Computed values

Bi3CdO5I (space group P-1) by r2SCAN+D4 → total magnetic moment per atom 0.00 Bohr magnetons per atom
bismuthyl nitrate (space group Aem2, orthorhombic) by HSE → computed electronic band gap 4.21 eV
CaN2Sn2 (space group P-3m1, trigonal) by r2SCAN+rVV10 → static dielectric constant 18.1
YNiAl2 (space group Cmcm) by r2SCAN+rVV10 → formation energy per atom -0.68 eV/atom
BiCdHSr (space group P3m1, trigonal) by HSE → computed electronic band gap 1.01 eV
Pd2OCl2 (space group I41/amd) by r²SCAN → r2SCAN electronic dielectric constant 6.43
Ca5Ti2Sb6 (space group Pbam) by r²SCAN → static dielectric constant 19.0
copper iodide (space group P-3m1, trigonal) by HSE → formation energy per atom -0.38 eV/atom [measured: CuI (F-43m): formation enthalpy = -67.8 kJ/mol (298.15 K)]
BaCoH6K (space group F-43m, cubic) by r²SCAN → atomic volume 13.2 Å3/atom
CaGe2Ir (space group Immm, orthorhombic) by r²SCAN → root-mean-square Fermi speed ⟨v_F²⟩^(1/2) 3.90 10⁵ m/s, plasma frequency anisotropy ω_p,max/ω_p,min 2.70
SSeTa (space group Cm, monoclinic) by r²SCAN → total magnetic moment per atom 0.00 Bohr magnetons per atom
CdTeZr2 (space group Fm-3m, cubic), wavelength: 633, thickness: 10 by GGA-PBEsol → smallest eigenvalue of the plasma frequency tensor 4.20 eV, reflectance (633 nm) 74 %, plasmonic figure of merit −ε′/ε″ at 633 nm 1.12, color coordinate L* 84, redness (a*) 6, b* (yellowness/blueness) 4
InS3Y (space group R-3, rhombohedral) by HSE → computed electronic band gap 2.82 eV
silicon dibromide (space group Pnma, orthorhombic) by an independent-particle absorption spectrum (r2SCAN, shifted to HSE06's gap) → threshold energy hν for an absorption coefficient of 1 per micron 2.65 eV, IPA optical dielectric constant 3.85, computed blueshift of the optical absorption onset from the electronic band gap 0.00 eV
ReTcTi (space group P-3m1, trigonal), wavelength: 633, thickness: 10 by PBEsol, from the optical spectrum → ω_p,intra 5.16 eV
As2CuLuMg (space group P3m1, trigonal) by HSE → computed electronic band gap 0.94 eV